Simulation summary

r2SCAN+rVV10 gives the band of the Si-I stretch of I bonded to Si (mixed with the skeletal bend at SiH2 bonded to I and O; one mode per cell) at the reacting site after the step O-H* + SiH2I2 → O-SiH2I* + HI on (101)-oriented alpha-cristobalite SiO2 with 4.9 Q3 Si-OH surface sites per nm² (1.6 nm² cell) (remark: the product may have lower forms) an avg. bond length (stretching bonds) of 2.470 angstrom and an interatomic force constant along the bond axis, from the Cartesian Hessian of 8.1 eV/Å².

r2SCAN+rVV10 predicts that AlEt3 adsorbed on fluorinated monoclinic ZrO2(-111), with 18.0 F per nm² (coverage 0.75 per nm², intact) (remark: not checked against measurements; partly dissociated, with a bond stretched by over 18%; counts from the monomer, though the vapour can be largely dimers; the surface is metastable, as it has a lower form; a bond of the surface opens) has an adsorption energy, negative when adsorption is favourable of -1.28 eV.

ωB97M-V//ωB97X-D3(BJ) predicts that the gas-phase dissociative electron attachment e⁻ + HfMe(OMe) → HfMe + OCH3⁻ (remark: not checked against measurements) has a 0 K thermochemical threshold energy of 3.65 eV.

HSE06 ΔSCF on r2SCAN geometries predicts that interstitial C in β-Si3N4 (P63/m) (charge -2, on the N site with 3 Si at 1.73 to 1.74 Å, atom: C with 1 N at 1.50 Å and 3 Si at 1.80 to 1.83 Å, part of the defect) (remark: such values missed their lab check) has a C 1s core-level shift with respect to C_Si in the 0 charge state of -7.28 eV.

ωB97M-V//ωB97X-D3(BJ) gives the gas-phase dissociative ionization e⁻ + SiF3(hfac) → SiF3⁺ + hfac + 2 e⁻ (hfac: hexafluoroacetylacetonato) (remark: not checked against measurements) a 0 K thermochemical threshold energy of 13.72 eV.

scalar-relativistic r2SCAN gives a free pair of neutral arsenic and tellurium atoms (lowest electronic state found, classical scattering by the repulsive part of the potential, As striking Te at rest, by laboratory energy) (remark: not checked against measurements) a nuclear stopping cross section per target atom at a projectile energy of 159 eV of 361 eV Å², a nuclear stopping cross section per target atom at a projectile energy of 476 eV of 681 eV Å², a nuclear stopping cross section per target atom at a projectile energy of 1587 eV of 1270 eV Å² and a nuclear stopping cross section per target atom at a projectile energy of 4761 eV of 1990 eV Å².

ωB97X-D3(BJ) gives a reaction intermediate of AlH(CH3)2 + BH3 → AlH2(CH3) + BH2CH3 (ligand exchange, gas phase) (singlet, with both the old and the new bonds) an Al-C internuclear distance for the bond broken in going from reactants to products of 2.16 angstrom, an Al-C MBO (bond broken on reaction) of 0.42, a B-H internuclear distance for the bond broken in going from reactants to products of 1.29 angstrom, a B-H MBO (bond broken on reaction) of 0.51, an Al-H bond distance (bond that forms during the reaction) of 1.73 angstrom and an Al-H MBO (bond formed on reaction) of 0.44.

RPBE//rev-vdW-DF2 predicts that conversion of the ring substituent CH(CH3)2 to C(CH3)2 in adsorbed cyclo[C(CH(CH3)2)CH(O)CHC(CH2)CHCH], with release of H* onto Ru(0001) (remark: not checked against measurements) has a reaction energy for separately adsorbed reactants and products of 0.30 eV.

r2SCAN+rVV10//rev-vdW-DF2 predicts that the reaction AlH(CH3)2F* + RhF5* → Rh(CH3)F5* + AlH(CH3)F* on Al/Rh-terminated RhAl(110) (remark: this method puts whole depositions too far uphill; a pose with a barely broken bond is lower) has a reaction energy for separately adsorbed reactants and products of 0.83 eV.

RPBE//rev-vdW-DF2 gives Si-terminated TiSi(210) (lattice constants b < c < a) with adsorbed SiBr2Cl2 (remark: the same calculation in rev-vdW-DF2 missed its lab check) a surface binding energy of the adsorbate, Eb (negative if bound) of 0.18 eV and a ΔEf [HCl(g)/SiH4(g)/HBr(g)/H2(g) reference] of -2.50 eV.

RPBE gives the hcp–bcc heterophase boundary joining Os(0001) to Mo(110) (listed from the bottom up, matched at 15:14 surface cells, strained by up to 0.7%, each crystal's close-packed rows turned from the last one's by 11°) (remark: the same calculation in r2SCAN missed its lab check; an idealized interface) a work of adhesion between bottom Os and top Mo of 4.48 J/m².

ωB97M-V//ωB97X-D3(BJ) predicts that the product complex of the gas-phase ligand exchange Ni(CH2CHCH2)2 + AlH3 → NiH(CH2CHCH2) + AlH2(CH2CHCH2) (singlet) (remark: not checked against measurements) has a 298 K enthalpy referenced to the isolated reactants of -121.0 kJ/mol.

PBEsol + Boltzmann transport gives V3PN (Cmcm) (remark: the same calculation in r2SCAN missed its lab check; the phonons aren't converged; the mean free path is too short for Boltzmann transport to be reliable) a ρph along the a axis at 373 K of 98.3 μΩ·cm, a b-axis phonon-limited resistivity at 373 K of 144 μΩ·cm, an electrical resistivity due to phonon scattering at 373 K, current along c of 70.4 μΩ·cm and a directionally averaged electron-phonon resistivity at 373 K of 95.8 μΩ·cm.

r2SCAN+rVV10//rev-vdW-DF2 predicts that Mo(NH2)(HI) adsorbed on Mo/N-terminated β-Mo2N(001) (remark: the same calculation in rev-vdW-DF2 missed its lab check) has an E_f (vs. Mo(s), HI(g), NH3(g), H2(g)) of -0.48 eV.

r2SCAN+rVV10 predicts that the reaction Si-O + HF → Si-F + H-O of one molecule with one Si-O bond in a-Zn2SiO4 (mean over 3 typical bonds) (remark: this method missed its lab check on reaction energies; a learned potential made the glass; the search is unsure in glasses with a metal; many such bonds gave no path; at some sites the attacked bond doesn't fully break) has an overall reaction energy from the free gas molecule and guest-free glass to the product (negative if downhill) of -0.32 eV.

ωB97M(2) with measured sublimation enthalpies and rev-vdW-DF2's formation energy of the solid predicts that the reaction Ta(CH3O)5(g) + 2 SiCl4(g) → TaSi2(s) + 5 CO(g) + 7/2 H2(g) + 8 HCl(g) (remark: the same calculation in ωB97M-V missed its lab check) has a change in enthalpy on reaction, ΔH, at 298 K of 13.46 eV.

r2SCAN + T-matrix and Boltzmann transport predicts that H on C's site in 4H-SiC (P63mc) (4H polytype, quasi-cubic (k) C site, charge +1, H relaxed off the site, no free-carrier scattering, 1e20 defects/cm³, averaged over directions) (remark: this method missed its lab check on dopants that give free carriers; the defect's scattering is probably a little low) has a κL (300 K, defect IFC perturbation only) of 117 W/(m K).

rev-vdW-DF2//r2SCAN+rVV10 gives the removal of one surface atom as InF3(g) on HF-covered InP(110) (6.1 HF/nm², initially bare) (1.47 nm² cell) (remark: not checked against measurements; an upper bound) a ΔE_removal at the most favorable site found, with any ligands drawn from the surface of 4.13 eV.

harmonic transition-state theory on r2SCAN+rVV10//rev-vdW-DF2 predicts that the reaction SiCl3F* → SiCl2F* + Cl* on Si-terminated C49-TiSi2(021) (axes a < c < b) (remark: the same calculation in rev-vdW-DF2 missed its lab check on barriers; the saddle is mainly another motion than the bond's breaking) has a log₁₀ of the forward rate constant kf (s⁻¹) at 200 °C of 6.1, a log₁₀ of the forward rate constant kf (s⁻¹) at 300 °C of 7.1, a log₁₀ of the forward rate constant kf (s⁻¹) at 400 °C of 7.9, a base-10 logarithm of the per-site reverse rate constant in s⁻¹ at 300 °C and unit coverages of -3.4 and a log10 of the fraction of gas-phase collisions with the surface that lead to reaction at 300 °C of -6.3.

optB88-vdW//rev-vdW-DF2 predicts that SiI2 adspecies on the Si termination of Mo3Si(110) (remark: the same calculation in rev-vdW-DF2 missed its lab check; some starts fell apart, so it may be short-lived) has a surface binding energy of the adsorbate, Eb (negative if bound) of -2.90 eV and an E_f [HI(g)/SiH4(g)/H2(g) reference] of -3.02 eV.

DD-PBE0 predicts that O-site vacancy in the amorphous phase of Ga2O3 (180-atom sample no. 5) (remark: a learned potential made the glass; not checked against measurements; corrected for the glass's own relaxation) has a depth of the thermodynamic transition level ε(+2/0) below the CBM, using the most stable site for each charge of 0.72 eV.

B2GP-PLYP-D3(BJ)//ωB97X-D3(BJ) predicts that gaseous ReCl (name: rhenium monochloride) (remark: a ground state's spin is unsure) has a ΔE_elec (septet minus quintet) of 0.05 eV.

r2SCAN+rVV10 gives the reaction O(surface) + 1/2 S2(g) → S(surface) + 1/2 O2(g) on S-substituted monoclinic HfO2(-111) (5.3 O/nm² replaced, initially bare surface) (1.31 nm² cell) (remark: not checked against measurements) a ΔEr averaged over coverage from 0 to this value of 1.80 eV.

PBE0-D3(BJ) gives gaseous TeMe2 a central-atom-to-ligand Te-C distance of 2.135 angstrom, an IAO partial charge of the central Te atom of 0.29 e and a QTAIM atomic charge q(Te) at the central atom of 0.43 e.

transition-state theory on rev-vdW-DF2//r2SCAN+rVV10 predicts that Hf(NO3)4 adsorbed on a full inhibitor layer of acetylacetone (enol) (bound by Hacac → C5H7O2* + ½ H2; 2.7 per nm²) on bare tungsten(110) (1.48 nm² cell) (remark: not checked against measurements; with estimated vibrations) has an Arrhenius desorption activation energy of the intact molecule at 250 °C of 0.62 eV, a log10 of the rate coefficient for molecular desorption in s⁻¹ at 150 °C of 10.3, a log10 of the rate coefficient for molecular desorption in s⁻¹ at 250 °C of 11.7 and a log10 of the rate coefficient for molecular desorption in s⁻¹ at 350 °C of 12.6.

scalar-relativistic r2SCAN gives an isolated pair of neutral Ti and V atoms (lowest electronic state found, spin-unrestricted) a net unpaired electron count at an internuclear distance of 1.1 Å of 1, a net unpaired electron count at an internuclear distance of 1.2 Å of 1, a net unpaired electron count at an internuclear distance of 1.3 Å of 1, a net unpaired electron count at an internuclear distance of 1.5 Å of 3, a net unpaired electron count at an internuclear distance of 1.6 Å of 3 and a net unpaired electron count at an internuclear distance of 1.8 Å of 3.

r2SCAN+rVV10 predicts that C_ad on free-standing ML 2H-MoS2 (remark: the same atoms are lower as another defect; not checked against measurements) has a formation energy when neutral (from graphite) of 5.43 eV.

B2GP-PLYP-D3(BJ)//ωB97X-D3(BJ) predicts that the gas-phase dissociative electron attachment e⁻ + GeH2(NCMe) → GeH2⁻ + MeCN (NCMe: acetonitrile) (remark: not checked against measurements) has a 0 K thermochemical threshold energy of -0.32 eV.

r2SCAN+rVV10 predicts that the reaction MoF6 → MoF5* + F* (dissociative adsorption) on adsorbate-free Rh(111) (0.99 nm² cell) (remark: r2SCAN+rVV10's magnetism here may be an artefact) has a net charge of the reacting Mo atom from Bader analysis of the transition state of 2.51 e and a net charge of the reacting F atom from Bader analysis of the transition state of -0.65 e.

hybrid DFT (HSE06) predicts that w-Zn0.67Mg0.33O with 4.17% S on the anion sublattice (stress-free, one quasi-random Zn32Mg16O46S2 cell) (remark: not checked against measurements) has an a-axis lattice constant of 3.279 angstrom and a c of 5.221 angstrom.

ωB97M-V/SMD//B3LYP-D4 with no outer waters predicts that aqueous HS2O3⁻ (singlet, protonated at S; ligand, in any protonation state: thiosulfate) has an IAO charge on the most negative donor atom of -1.04 e and a maximum hydrogen IAO charge of 0.120 e.

HSE06 at r2SCAN's lattice gives a nearest-neighbor Bi_Si–C_Si pair in Si (charge +1, C3v symmetry) a mean C–Si distance over 3 neighbors of the defect C atom in a 64-site cell with one k-point of 1.988 angstrom.